Computed values

When gaseous WS2 (name: tungsten disulfide) is calculated with PBE0-D3(BJ)//ωB97X-D3(BJ) (remark: not checked against measurements), the anion vertical detachment energy is 3.00 eV.
When the gas-phase dissociative ionization e⁻ + HfO(OH) → HfO + OH⁺ + 2 e⁻ is calculated with r2SCAN-D4//ωB97X-D3(BJ) (remark: not checked against measurements), the thermochemical threshold energy at 0 K is 18.14 eV.
We ran ωB97M-V/C-PCM//B3LYP-D4 on the NH$_{3}$-aided breaking of the Si-F bond of Si(OH)$_{3}$-F by H2O under aqueous conditions (3 further explicit waters, etchant at 1 mol/L, associative path) (remark: this method missed its lab check) and found that its Gibbs energy barrier at 25 °C (largest rise from the reactants or any minimum reached first) is 42.5 kJ/mol and its log10 of the Eyring rate per bond in s⁻¹ (25 °C, 1 mol/L of etchant) is 5.3.
When the gas-phase dissociative electron attachment e⁻ + Te(NCO)2 → Te(NCO)⁻ + NCO is calculated with r2SCAN-D4//ωB97X-D3(BJ) (remark: not checked against measurements), the thermochemical threshold energy at 0 K is 0.06 eV.
We ran LAK on r2SCAN geometries on a Ga atom (neighbours O at 1.81, 1.84, 1.89 and 1.95 Å; nearest metal Zn at 2.79 Å; 4.02 Å from the defect) at an O vacancy holding one H (charge 0; as H on metal; the missing O was bonded to 1 Ga and 2 Zn; nearest metals Ga at 1.8 Å, Zn at 1.9 Å, Zn at 2.1 Å, Zn at 3.0 Å and Ga at 3.4 Å) in amorphous oxide of Ga and Zn in the atomic ratio 1:2 (remark: a learned potential made the glass; this form is never the stable one in HSE06) and found that its net s spin on the atom (in its PAW sphere) is -0.002 electrons, its net p spin on the atom (in its PAW sphere) is -0.003 electrons and its net d spin on the atom (in its PAW sphere) is 0.001 electrons.
When an O atom (neighbours Ga at 1.86 Å (which has 5 O), Ga at 1.89 Å (3 O), Zn at 1.90 Å (4 O); 3.34 Å from the defect) at an O vacancy holding one H (charge 0; as H on metal; the missing O was bonded to 3 Ga; nearest metals Ga at 1.7 Å, Ga at 2.2 Å, Ga at 2.4 Å, Ga at 3.1 Å and Zn at 3.5 Å) in amorphous oxide of Ga and Zn in the atomic ratio 5:1 is calculated with LAK on r2SCAN geometries (remark: not checked against measurements; a learned potential made the glass; this form is never the stable one in HSE06), the isotropic ¹⁷O hyperfine coupling is -75.0 MHz, the principal ¹⁷O hyperfine value (smallest in size) is -61.0 MHz, the principal ¹⁷O hyperfine value (middle in size) is -61.0 MHz and the principal ¹⁷O hyperfine value (largest in size) is -104 MHz.
We ran ωB97X-D3(BJ) on the product-complex minimum on the gas-phase potential energy surface for CH$_{3}$CH$_{2}$SH + Si(OCH$_{3}$)(OSiH$_{3}$)$_{3}$ → Si(OH)(OSiH$_{3}$)$_{3}$ + CH$_{3}$CH$_{2}$SCH$_{3}$ (singlet; second reactant: a molecular model of a methoxy group; surface modeled: silica) and found that its C-S distance (bond that the reaction forms) is 1.80 Å and its C-S Mayer bond order (bond that the reaction forms) is 1.02.
When the Rh(CH$_{2}$CHCH$_{2}$)$_{3}$ + HCl → Rh(CH$_{2}$CHCH$_{2}$)$_{2}$Cl + CH$_{3}$CHCH$_{2}$ protolysis transition state in the gas phase (singlet path) is calculated with ωB97X-D3(BJ), the Rh-C distance (breaking bond) is 2.13 Å, the Rh-C Mayer bond order (breaking bond) is 1.47, the H-Cl distance (breaking bond) is 1.69 Å, the H-Cl Mayer bond order (breaking bond) is 0.44, the Rh-Cl distance (forming bond) is 3.65 Å and the Rh-Cl Mayer bond order (forming bond) is 0.08.
When the gas-phase dissociative electron attachment e⁻ + Al(NEt2)3 → Al(NEt2)2 + NEt2⁻ is calculated with PBE0-D3(BJ)//ωB97X-D3(BJ) (remark: not checked against measurements), the thermochemical threshold energy at 0 K is 3.16 eV.
When the reaction cyclo[C(CH2CH3)CH2CHCHCHCH]* → PhEt* + H* on Mo(321) (PhEt: ethylbenzene) is calculated with harmonic transition-state theory on rev-vdW-DF2 (remark: this method missed its lab check on barriers), the log10 of the forward rate constant in s⁻¹ (200 °C) is 11.5, the log10 of the forward rate constant in s⁻¹ (300 °C) is 11.9, the log10 of the forward rate constant in s⁻¹ (400 °C) is 12.2 and the log10 of the backward rate constant in s⁻¹ (300 °C, per site at unit coverages) is 3.9.
We ran LAK on r2SCAN geometries on an In atom (bonded to 5 O; 3.89 Å from the defect) at an O vacancy holding two H (charge +2; as one H on metal and a hydroxyl; the missing O was bonded to 1 In, 1 Ga and 1 Zn; nearest metals Zn at 1.9 Å, In at 2.1 Å, Ga at 2.7 Å, Zn at 3.4 Å and Zn at 3.4 Å) in low-density a-InGaZnO$_{4}$ (ρ = 5.53 g/cm³) (remark: such values missed their lab check, which had only other elements; a learned potential made the glass; the sign means little, as η is near 1) and found that its quadrupole coupling C_Q of ¹¹⁵In is 240 MHz.
When a single gas-phase pair of neutral Mo and Sb atoms (lowest electronic state found, spin-unrestricted) is calculated with scalar-relativistic r2SCAN, the net number of unpaired spins (0.8 Å apart) is 1, the net number of unpaired spins (0.9 Å apart) is 1, the net number of unpaired spins (1 Å apart) is 1, the net number of unpaired spins (1.1 Å apart) is 1, the net number of unpaired spins (1.2 Å apart) is 1 and the net number of unpaired spins (1.3 Å apart) is 1.